Compound	System	Functional	Remark	Result
bare W(110)	ordered monolayer of the phosphonic acid C6H7O3P (R-PO(OH)2 → RPO3H* + ½ H2, R = phenyl), 4.72 molecules per nm², 2 per cell	rev-vdW-DF2	-	average number of bonds to the surface 3 per molecule; average O(molecule)–W(surface) bond distance 2.27 Å
bare anatase TiO2(101)	ordered monolayer of the phosphonic acid C2H7O3P (R-PO(OH)2 → RPO3H* + H*, R = ethyl, H* on a surface anion), 5.17 molecules per nm², 2 per cell	rev-vdW-DF2	protons moved, so the layer isn't quite the equation's product	average number of bonds to the surface 1 per molecule; average O(molecule)–Ti(surface) bond distance 2.05 Å
Si(111), with one H on each top Si atom	ordered monolayer of the alkyne C8H6 (Si-H* + R-C≡CH → Si-CH=CHR*, R = phenyl), 3.13 molecules per nm², 2 per cell	rev-vdW-DF2	-	average number of bonds to the surface 1 per molecule; average C(molecule)–Si(surface) bond distance 1.87 Å
clean Cu2O(111)	ordered monolayer of the thiol C7H8S (R-SH → RS* + H*, R = benzyl, H* on a surface anion), 3.23 molecules/nm², 1 per cell	rev-vdW-DF2	a non-stoichiometric surface may be more stable; includes a rearrangement of the surface	average number of bonds to the surface 2 per molecule; average S(molecule)–Cu(surface) bond distance 2.19 Å
bare Cu(111) surface	ordered monolayer of the carboxylic acid C7HF5O2 (R-COOH → RCOO* + ½ H2, R = pentafluorophenyl), 3.04 molecules/nm², 1 per cell	rev-vdW-DF2	-	average number of bonds to the surface 2 per molecule; average O(molecule)–Cu(surface) bond distance 2.04 Å
bare monoclinic ZrO2(-111)	ordered monolayer of the thiol C6H6S (R-SH → RS* + H*, R = phenyl, H* on a surface anion), 4.51 molecules per nm², 2 per cell	rev-vdW-DF2	protons moved, so the layer isn't quite the equation's product	average number of bonds to the surface 1 per molecule; average S(molecule)–Zr(surface) bond distance 2.71 Å
clean (-111) surface of monoclinic HfO2	ordered monolayer of the thiol C6HF5S (R-SH → RS* + H*, R = pentafluorophenyl, H* on a surface anion), 3.44 molecules/nm², 3 per cell	rev-vdW-DF2	-	average number of bonds to the surface 2.33 per molecule; average F(molecule)–Hf(surface) bond distance 2.50 Å; average S(molecule)–Hf(surface) bond distance 2.91 Å
bare monoclinic WO3(001)	ordered monolayer of the carboxylic acid C7H6O2 (R-COOH → RCOO* + H*, R = phenyl, H* on a surface anion), 3.69 molecules per nm², 2 per cell	rev-vdW-DF2	protons moved, so the layer isn't quite the equation's product	average number of bonds to the surface 1 per molecule; average O(molecule)–W(surface) bond distance 2.27 Å
α-cristobalite SiO2(101) with 4.9 single silanols per nm²	ordered monolayer of the silanetriol C12H12O3Si (O-H* + R-Si(OH)3 → O-Si(OH)2R* + H2O, R = biphenyl-4-yl), 2.45 molecules per nm², 1 per cell	rev-vdW-DF2	the silanes aren't cross-linked	average number of bonds to the surface 1 per molecule; Si(molecule)–O(surface) bond length 1.62 Å
bare (0001) surface of α-Al2O3	ordered monolayer of C6H6O (R-OH → RO* + H*, R = phenyl, H* on a surface anion), 5.11 molecules/nm², 2 per cell	rev-vdW-DF2	-	average number of bonds to the surface 1 per molecule; average O(molecule)–Al(surface) bond distance 1.70 Å
bare Ru(0001) surface	ordered monolayer of the carboxylic acid C3H6O2 (R-COOH → RCOO* + ½ H2, R = ethyl), 3.97 molecules/nm², 1 per cell	rev-vdW-DF2	-	average number of bonds to the surface 2 per molecule; average O(molecule)–Ru(surface) bond distance 2.10 Å
bare Mo(110) surface	ordered monolayer of the thiol C2H6S (R-SH → RS* + ½ H2, R = ethyl), 4.77 molecules/nm², 1 per cell	rev-vdW-DF2	-	average number of bonds to the surface 4 per molecule; average S(molecule)–Mo(surface) bond distance 2.60 Å